With HSE06 hybrid DFT, we obtain for the Mn_Ga-V_N associate in wurtzite gallium mononitride in P63mc, No. 186 (charge +1, spin 2, about Cs symmetry, nucleus: Ga with 4 N at 1.93 to 1.95 Å, 3.23 Å from the atom with the most spin, mean of 2 alike) (remark: the isotropic part lacks core polarization) a ⁶⁹Ga principal hyperfine coupling constant (smallest in magnitude) of 14.4 MHz, a ⁶⁹Ga A-tensor eigenvalue of intermediate magnitude of 15.2 MHz and a ⁶⁹Ga principal hyperfine coupling constant (largest in magnitude) of 18.6 MHz.

With r2SCAN+rVV10, we obtain for a shorted capacitor of tetragonal (P42/nmc) ZrO2 (100) between O-ended RuO2(100) electrodes (8 cation planes thick, clamped to the polar phase's lattice, pseudocubic indices, fourfold axis in the plane along the polar phase's long axis, rutile RuO2 strained to fit the film, single domain) (remark: not checked against measurements) a min. principal electrode strain for lattice matching to the film (tensile > 0) of -3.5 % and a maximum principal strain of the electrode matched to the film (tensile positive) of -0.8 %.

Calculations on the Hf_Si-Li_i associate in low quartz (silicon(IV) oxide) (charge 0, spin 1/2, about C2 symmetry, nucleus: O with 2 Si at 1.60 to 1.62 Å, 4.03 Å from the atom with the most spin, mean of 2 alike) with HSE06 hybrid DFT (remark: this charge is never the stable one) yield a smallest-magnitude principal value of the ¹⁷O hyperfine tensor of -3.38 MHz, a principal component of A(¹⁷O) with the second-largest magnitude of -3.45 MHz, a ¹⁷O A-tensor eigenvalue of largest magnitude of -4.33 MHz and a core contribution to the ¹⁷O Fermi contact term of 0.06 MHz.

Calculations on a single Sb adatom on Ir(111) (unreacted with the surface) with r2SCAN+rVV10 (remark: this method missed its lab check) yield an adatom binding energy Eb, free-atom reference (positive = bound) of 4.82 eV.

With r2SCAN+rVV10, we obtain for the reaction O-H* + (O)2Zr(NMe2)2* → (O)3Zr(NMe2)* + HNMe2 (later ligand exchange; following O-H* + Zr(NMe2)4 → O-Zr(NMe2)3* + HNMe2 and then O-H* + O-Zr(NMe2)3* → (O)2Zr(NMe2)2* + HNMe2; the grafted Zr is bonded to three O of the surface) on hydroxylated m-HfO2(001) (7.6 bridging OH nm⁻²) (in-plane supercell area of 1.06 nm²) a theoretical pre-reaction bandgap of the thin slab with surface states included of 3.49 eV and a theoretical thin-slab band gap including surface states at the transition state of 2.79 eV.

Calculations on randomly placed S atoms on Ru sites in Ru in P63/mmc (12.0 per 100 lattice sites) with r2SCAN on PBEsol geometries (remark: many defects may have changed form on relaxing) yield an electronic density of states at the Fermi energy, N(EF) of 0.83 states/(eV atom).

Calculations on the Cr_Al defect in zinc-blende aluminium arsenide (μ_tot(q = +1) = 2 μB, μ_tot(q = 0) = 3 μB) with HSE06 hybrid DFT (remark: may be a broken-symmetry spin state; such barriers missed their lab check, and real ones can be far lower) yield a Marcus activation energy for hole capture by the defect in charge state 0 of 0.03 eV.

With HSE06//r2SCAN+rVV10, we obtain for the removal of one surface atom as C(g) on diamond(111), with one H on each top C atom, after adsorbing 18.3 O per nm² (surface area of 0.88 nm² per cell) (remark: not checked against measurements; an upper bound) an energy cost of removal at the easiest site found, with any ligands abstracted from the surface of 12.77 eV.

Calculations on the reaction Cu(dmap)2* → Cu(CH3N(CH2)CH2CH(CH3)O)(dmap)* + H* on Al/Cu-terminated θ-CuAl2(101) (dmap: 1-dimethylamino-2-propoxide) with harmonic transition-state theory on RPBE//rev-vdW-DF2 (remark: the surface itself rearranges; it probably has a faster way to split) yield a common logarithm of the rate constant of the back reaction in s⁻¹ per site, at 300 °C and unit coverages of -1.7.

With optB88-vdW//rev-vdW-DF2, we obtain for the surface reaction CH2CHCH2(ads) → CH2CHCH(ads) + H(ads) on IrAl(110) (Al/Ir termination, Al precoverage 3.9 nm⁻²) (in-plane cell area 1.02 nm²) (remark: not checked against measurements) an energy of reaction with all species adsorbed separately of -0.29 eV.

Calculations on a Ruddlesden-Popper Sr5Ti4O13 supercell (2 f.u.) in which Ca replaces 1 of the Sr atoms (zero-stress geometry, space group P1, axes taken from the ideal Ruddlesden-Popper cell, a ≤ b) with r2SCAN+rVV10 (remark: not checked against measurements; includes local shifts around the defects) yield an avg. Ti polar shift ∥ a of 0.001 Å, a mean polar displacement Δ_Ti along b of 0.018 Å and an average polar shift of Ti in the c direction of 0.002 Å.

With HSE06 on r2SCAN geometries, we obtain for an O atom (bonded to 3 In; to 4 In without the defect; 2.51 Å from the defect) at an O vacancy holding two H (charge +2; as one H on metal and a hydroxyl; the missing O was bonded to 2 In and 1 Ga; nearest metals Ga at 1.8 Å, In at 2.0 Å, In at 2.3 Å, In at 3.2 Å and In at 3.5 Å) in amorphous In-Ga-Zn oxide (In:Ga:Zn = 10:1:1) (remark: such values missed their lab check; a learned potential made the glass) a ¹⁷O quadrupole coupling C_Q (eQV_zz/h) of 5.64 MHz.

Calculations on one adsorbed C atom on an Al(110) substrate with transition-state theory on RPBE (remark: the same calculation in r2SCAN+rVV10 missed its lab check on barriers; the prefactor is assumed, and may be tenfold off) yield a jump rate per path along the easiest diffusion direction at 25 °C of 7100 s⁻¹, a jump rate per path along the easiest diffusion direction at 100 °C of 560000 s⁻¹, a jump rate per path along the easiest diffusion direction at 250 °C of 8.7e+07 s⁻¹ and a jump rate per path along the easiest diffusion direction at 400 °C of 1.5e+09 s⁻¹.

Calculations on the gas-phase ligand exchange Ir(Me-amd)(CO)2 + SiH2Cl2 → IrCl(CO)2 + SiH2ClN(C(CH3)(NCH3))(CH3) (Me-amd: N,N'-dimethylacetamidinate) with transition-state theory with Eckart tunneling on PW6B95-D3(BJ)//ωB97X-D3(BJ) (remark: not checked against measurements) yield a log10 k_HPL at 100 °C (k in cm³/molecule/s) of -23.1, a log10 k_HPL at 200 °C (k in cm³/molecule/s) of -21.7, a log10 k_HPL at 300 °C (k in cm³/molecule/s) of -20.8 and a log10 k_HPL at 400 °C (k in cm³/molecule/s) of -20.1.

With DD-r2SCAN, we obtain for the As_Si-F_i associate in elemental silicon-I (μ_tot(q = +2) = 0 μB, μ_tot(q = +1) = 1 μB) (remark: one charge is never the lowest (negative U); the pair isn't bound at some charges) a generalized coordinate change ΔQ, charge states +2/+1 of 1.71 amu^½ Å and a peak atomic displacement for the +2/+1 charge-state pair of 0.21 Å.

Calculations on one N2 molecule in glassy SiO_x at x = 1.5 (Si44O66 structural model) (at one cell's bottleneck, in a ring of 10 Si and 9 O atoms, centred 2.48 Å from the nearest atom of the undisturbed glass, closest contact N to O 2.71 Å, at the transition state) with r2SCAN+rVV10 (remark: the glass is a bond-switching model) yield an atoms-in-molecules (AIM) net molecular charge of -0.01 e, a molecular bond length d of 1.111 Å, a maximum host-atom displacement of 0.20 Å and a ΔE_strain of the amorphous host of 0.10 eV.

With HISS, we obtain for the oxygen vacancy near the interface between Al2O3 and In-terminated InAs(001) (0.4 Å into the amorphous Al2O3 from interface 1, the upper cation-terminated (001) face of InAs against Al2O3, total charge 0, reaction: the O vacancy + H2 → 2 H on its cations) (remark: one path at one site in one model; the H2 is bound to the site; an end point may not be fully relaxed; may include a change elsewhere in the stack; not checked against measurements) an activation energy for the reverse reaction, Ea,r of 1.14 eV.

Calculations on the B_i defect in zinc-blende boron nitride (charge +1, D2d symmetry, local vibrational mode: the highest of 2, mainly a stretch of B-B) with r2SCAN meta-GGA yield a Δω_harm (¹¹B→¹⁰B at defect B) of 41.7 cm^-1 and an isotope shift of the harmonic wavenumber (¹⁰B in place of ¹¹B at a B 1.42 Å from the defect's B) of 41.6 cm-1.

Calculations on a surface O atom (bonded to 2 Cu, and to Si of the adsorbate; 0.8 Å above the adsorbate-free surface's top heavy atom) beside reacted trisilylamine (split into H8NSi3 (on Cu and O) and H (on Cu)) on bare Cu2O(111) (coverage 0.81 per nm²) with r2SCAN+rVV10 (remark: another termination may be more stable; the surface is metastable, as it has a lower form; other products may be lower) yield a minimum bond distance r_min(O–Cu) of 1.84 Å, a longest O–Cu bond length of 1.87 Å and a surface–adsorbate O–Si bond length of 1.63 Å.

With HSE06 hybrid DFT, we obtain for the Ag_Ge defect in diamond-cubic germanium in Fd-3m, No. 227 (at the measured lattice, charge -2, spin 1/2, about Cs symmetry, nucleus: Ge with 3 Ge at 2.41 to 2.45 Å and 1 Ag at 2.43 Å, 3.95 Å from the atom with the most spin, mean of 2 alike) (remark: probably depends on the cell's size; sensitive to the k-mesh; the isotropic part lacks core polarization) a ⁷³Ge principal hyperfine coupling constant of smallest magnitude of -18.2 MHz, a ⁷³Ge hyperfine principal value A2 (ordered by magnitude) of -18.8 MHz and a germanium-73 hyperfine interaction along the principal axis of strongest coupling of -26.8 MHz.

Calculations on the reaction O-WCl4* + H2O → O-WCl3(OH)* + HCl (co-reactant's ligand exchange; following O-H* + WCl5 → O-WCl4* + HCl; the grafted W is bonded to one O of the surface) on α-Al2O3(0001), hydroxylated, 15.3 bridging OH groups/nm² (A = 1.37 nm² per surface cell) with transition-state theory on HSE06-D3(BJ)//r2SCAN+rVV10 (remark: r2SCAN+rVV10 missed its lab check on barriers) yield a log10 k (s⁻¹) for barrier crossing from the adsorbed state, 300 °C of 5.0 and a log10 k (s⁻¹) for barrier crossing from the adsorbed state, 400 °C of 6.1.

Calculations on polar orthorhombic (Pca21) HfO2 with Sr on 3.12% of the cation sites, compensating vacancies on 1.56% of the O sites and uncompensated vacancies on 3.12% of the O sites (stress-free, one quasi-random Hf31SrO61 cell) with GGA-PBEsol (remark: not checked against measurements) yield a mean static relative permittivity at constant strain of 22.7, an average ion-clamped dielectric constant ε∞ of 5.48, a static relative permittivity εr along the long axis a at constant strain of 20.4, an ε22^S (static) of 24.2 and a static k value along the polar c axis at fixed strain of 23.6.

Calculations on the aqueous complexation reaction [Hf(C2H3O2)(OH)(H2O)4]2+ + C2H4O2 = [Hf(C2H3O2)2(H2O)4]2+ + H2O (ligand, in any protonation state: acetate) with ωB97M-V/SMD//B3LYP-D4 with 12 explicit outer waters (remark: not checked against measurements, and ωB97M-V/SMD's mean absolute error on binding constants is 2.5 log units) yield a logarithmic equilibrium constant log K at 25 °C of 4.4 and a ΔrG° at 25 °C of -25.0 kJ mol⁻¹.

With r2SCAN meta-GGA, we obtain for V_O + N near the SiO2/GaN(1-100) interface (0.7 Å into the a-SiO2 from interface 1) (remark: one site in one model; shallow levels aren't counted; includes a wider rearrangement of the stack) a stable defect charge at EF − EV = 0, with EV that of GaN of 0.00 e and a stable charge state at the CBM of GaN of -1 e.